HSE06 ΔSCF on r²SCAN geometries gives a hydroxyl's O at an O vacancy holding two H (charge +2) in amorphous InGaZnO4 (cooled at 3 K/ps) (remark: a learned potential made the glass; without the cell's charged background, about 0.2 eV higher per unit of positive charge; some sites include a lasting rearrangement of the glass) a mean O 1s binding energy of 7 sites minus that of all O atoms in the defect-free film of 1.42 eV, a lowest O 1s core-level shift among 7 sites, relative to the mean O 1s binding energy of the defect-free film of 0.63 eV and an O 1s BE shift vs. the defect-free film's O mean (highest of 7 sites) of 1.97 eV.
a collision-limit estimate on r²SCAN-D4//PBE0-D3(BJ) predicts that the gas-phase reaction InMe2Et → InMeEt + Me (remark: not checked against measurements) has an upper bound on log10(k∞/s⁻¹) at 200 °C of -8.4, an upper bound on log10(k∞/s⁻¹) at 300 °C of -3.8 and an upper bound on log10(k∞/s⁻¹) at 400 °C of -0.6.
HSE06 ΔSCF on r²SCAN+rVV10 geometries predicts that a C atom (in C9H22N3, which has no bond to the surface; bonded to 3 H and N; one of 2 alike) of reacted N,N'-diisopropyl-N'',N''-dimethylguanidine (turned into C9H22N3 (with H from the slab, with no bond to the surface)) on (101) face of alpha-cristobalite SiO₂ carrying 4.9 hydroxyls per square nanometre as single silanols (coverage 0.61 per nm²) (remark: its lab check passed, but had no case like this; other products may be lower) has an EB(C 1s) (adsorbate-free surface E_vac = 0, calibrated to one experimental line) of 291.76 eV.
CCSD(T)//ωB97X-D3(BJ) predicts that the reaction ZnF(g) + e⁻ → Zn⁺(g) + F⁻(g) + e⁻ (remark: not checked against measurements) has a thermodynamic threshold (T = 0 K) of 8.98 eV.